With rSCAN, we obtain for a neutral V$_\text{Cd}$ center in CdZnSSe (P3m1, #156) (36 atoms per supercell, pure elements as reference) (remark: doubtful: it includes the strain energy of another functional's geometry) a defect formation enthalpy ΔH$_{f}$ of 3.98 eV.
Calculations on the (11-20) surface of Sc3AlN4 (R-3m) (7.7 Å film) with r2SCAN meta-GGA yield a calculated VBM–CBM gap of 0.57 eV.
With r2SCAN meta-GGA, we obtain for Al$_{2}$GaAs$_{3}$(010) surface (Imm2, #44) (12.2 Å thick) a mean distance to the closest neighbouring atom of 2.439 Å, a separation of the film's two opposite outermost atomic planes of 10.51 Å and a shortest interatomic contact of 2.420 Å.
Calculations on TaMo$_{4}$(010) surface (Fmmm, #69) (9.1 Å thick) with SevenNet-l3i5 (machine-learned potential) yield an E$_{surf}$ of 2.42 J/m².
With r2SCAN meta-GGA, we obtain for a Sb$_\text{Si}$ center (4-fold site) in HfSi$_{2}$N$_{4}$ (Imma, #74) (25% Sb substitution) a calculated HOMO-LUMO energy gap ΔE$_{HL}$ of 0.000 eV.
Calculations on the (100) surface of BiCuSeO (P4/nmm) (3.9 Å film) with PW91 yield a CBM depth below vacuum of 3.29 eV.
Calculations on a neutral V$_\text{Cu}$ center in MgCuSn (F$\bar{4}$3m, #216) (supercell size: 24 atoms) with DFT (PBEsol) yield an average outward relaxation of the first-neighbor shell around the defect of -0.030 Å and a maximum atomic displacement in the host lattice of 0.158 Å.
Calculations on Co$_{2}$NiSi$_{6}$(100) surface (Immm, #71) (7.5 Å thick) with DFT (PBEsol) yield a mean distance to the closest neighbouring atom of 2.298 Å, a separation of the film's two opposite outermost atomic planes of 5.800 Å and a shortest interatomic contact of 2.271 Å.
With PBE+D3, we obtain for CaCdF$_{4}$(100) surface (Pmmn, #59) (3.9 Å thick) (remark: doubtful: it includes the strain energy of another functional's geometry) an E$_{surf}$ of 0.61 J/m².
With PET-OMat-S (machine-learned potential), we obtain for Ni$_{2}$In$_{3}$(0001) surface (P$\bar{3}$m1, #164) (16.1 Å thick) an E$_{surf}$ of 0.95 J/m².
With DFT (PBE), we obtain for TaNbBi$_{2}$ (Pc, #7) an average volume per atom of 23.2 Å^3/atom.
With DFT (PBE), we obtain for WP (I4$_{1}$md, #109) a mean density of states in a window of roughly ±0.2 eV centred on E$_{F}$ of 0.550 states/eV per atom and a ⟨v$_{F}$⟩ of 4.640 10⁵ m/s.